DFT-PBEsol gives a manganese-for-silver substitution (site 2 of 2) in orthorhombic Ag$_{3}$PSe$_{4}$ (#31) (site fraction 1/12) a theoretical E$_{LUMO}$ − E$_{HOMO}$ of 0.000 eV. DFT (LDA) predicts that the neutral platinum self-interstitial in tetragonal YPtAu$_{2}$ (#119) (36 atoms per supercell, pure elements as reference) (remark: doubtful: it includes the strain energy of another functional's geometry) has a defect formation enthalpy ΔH$_{f}$ of 1.08 eV. HSEsol gives trigonal Cs$_{2}$MoF$_{6}$ (#164) a theoretical largest energy gap near the Fermi level of 4.092 eV, a theoretical E$_{LUMO}$ − E$_{HOMO}$ of 2.118 eV and a max. atomic spin moment m$_{s}$ of 1.278 μB. PBEsol+D3 predicts that a (010)-oriented slab of AuAg$_{4}$Sn (slab thickness of about 9 Å, surface indexed in the ordered cell) has an average DOS within approximately ±0.2 eV of the Fermi level of 0.351 states/eV per atom. DFT-r2SCAN predicts that a neutral magnesium vacancy defect in tetragonal MgLa$_{2}$Ge$_{2}$ (#127) (30 atoms per supercell, pure elements as reference) has a defect formation enthalpy ΔH$_{f}$ of 1.57 eV. DFT-HSE06 gives trigonal Rb$_{2}$LiCrI$_{6}$ (#164) a total magnetic moment per atom of 0.30 μB per atom. WC predicts that monoclinic Ca$_{2}$Mg$_{3}$Au$_{2}$Ga (#8) (remark: doubtful: it includes the strain energy of another functional's geometry) has a formation energy per atom of -0.54 eV per atom. DFT-HSE06 predicts that a tin-for-arsenic substitution in orthorhombic Ga$_{7}$AlP$_{6}$As$_{2}$ (#35) (site fraction 1/4) (remark: doubtful: the run may have ended in a false, metastable or unconverged electronic or spin state) has a theoretical largest energy gap near the Fermi level of 0.477 eV. DFT-r2SCAN gives triclinic Ir$_{2}$RhS$_{8}$ (#2) a volume per atom of 16.7 Å^3/atom. MACE-MPA-0 (machine-learned potential) predicts that an arsenic-for-silicon substitution in tetragonal Cr$_{4}$Al$_{13}$Si$_{4}$ (#119) (site fraction 1/8) has an energy of substitution of 0.21 eV. DFT-r2SCAN predicts that monoclinic MnRuBi$_{3}$P (#6) (remark: not the ground state) has an average DOS within approximately ±0.4 eV of the Fermi level of 0.510 states/eV per atom, a spin polarization near the Fermi level of -1.32 %, a max. atomic spin moment m$_{s}$ of 3.882 μB and a MnRuP$_{4}$–MnRuBi$_{4}$ mixing energy (P2/m endmembers as reference) of 80.57 meV atom⁻¹. DFT-r2SCAN predicts that cubic AgTeF$_{6}$(110) (#225) (t$_{film}$ = 9.1 Å) has an average DOS within approximately ±0.2 eV of the Fermi level of 0.195 states/eV per atom. DFT-r2SCAN predicts that orthorhombic Mg$_{2}$Y$_{3}$Au$_{3}$In(010) (#38) (t$_{film}$ = 6.5 Å) has an average nearest-neighbor distance of 2.835 Å, a film thickness (nucleus to nucleus) of 4.826 Å and a shortest interatomic contact of 2.743 Å. DFT-PBEsol predicts that orthorhombic Hf$_{8}$Zn$_{11}$GaAl$_{12}$ (#69) (remark: doubtful: the average over energy may be far from the value at the Fermi level itself, and can even change the other way) has an average DOS within approximately ±0.4 eV of the Fermi level of 0.278 states/eV per atom. BEEF-vdW predicts that tetragonal Pt$_{4}$NiAg(110) (#123) (t$_{film}$ = 3.9 Å) has an average DOS within approximately ±0.2 eV of the Fermi level of 1.471 states/eV per atom, a spin polarization near the Fermi level of -21.68 % and a max. atomic spin moment m$_{s}$ of 0.768 μB. SevenNet-l3i5 (machine-learned potential) predicts that a neutral gallium vacancy defect in orthorhombic Ti$_{4}$GaC$_{2}$ (#63) (42 atoms per supercell, pure elements as reference) has a defect formation enthalpy ΔH$_{f}$ of 1.64 eV.